* Mg2In2S5 (P-3m1), (0001) surface: band alignment in G0W0 (on r2SCAN's bands) E_vac − E_VBM (G0W0, lowest-energy surface) 7.02 eV, electron affinity from one-shot GW 4.41 eV
* ordered ZnTe₀.₅S₀.₅ (Pna2₁), (010) slab: r2SCAN+rVV10 surface formation energy 0.48 J m-2
* Lu₂Mo₄O₁₅ (P2₁/c), Clᵢ center: the study of a defect (r2SCAN, against HSE06's band edges) E_f(defect) at EF = (EV + EC)/2 for the most favorable chemical potentials 2.01 eV, interstitial formation energy at mid-gap (elemental reference) 0.81 eV
* Al₂TeSe₂ (I4₁md): r2SCAN+rVV10 shear modulus μ 20 GPa, Young's modulus 49 GPa
* GaHf₆N₃ (P2₁/m): r2SCAN meta-GGA bulk modulus B 172 GPa
* TiSn₇O₁₆ (Immm): DD-r2SCANH with spin-orbit coupling theoretical electronic band gap 4.36 eV
* La₂GdO₃ (P-3m1): r2SCAN meta-GGA degree of elongation of the equilibrium particle shape 1, flatness of the crystal's equilibrium form 1.02, Wulff-averaged surface energy 0.95 J m-2, E_form (5 nm NP) -2.920 eV atom⁻¹, equilibrium morphology sphericity 0.93
* CaZrTi2O7 (P-1): derived from HSE06, and from the study of self-trapping (r2SCAN, with the carrier's self-interaction removed), with any spin-orbit correction theoretical energy gap, corrected for any spin-orbit coupling, minus the depth of the self-trapped electron state below the CBM 3.38 eV
* Bi₈RuSb₃S₁₆Br₄ (C2/m): r2SCAN+rVV10 average volume per atom 23.9 Å³/atom
* BaCu9Ge4 (I4/mcm), (110) surface: r2SCAN meta-GGA surface formation energy 1.19 J m-2
* Pb₄SnTeS₄ (R3m): HSE06+D3 average volume per atom 26.3 Å³/atom
* CuAlTeSe (Cc): HSE06 hybrid DFT theoretical electronic band gap 2.22 eV
* Mn₃SnN antiperovskite: r2SCAN meta-GGA lowest antisite pair formation energy 2.95 eV
* AlGe (P-1), interstitial B: r2SCAN meta-GGA (remark: with the framework broken) binding energy for single-B insertion -2.58 eV
* L-SbOF (Pnma): r2SCAN meta-GGA shear modulus μ 8 GPa, Young's modulus 21 GPa
* Ca₅(AsO₄)₃Cl (P6₃): r2SCAN meta-GGA average volume per atom 14.3 Å³/atom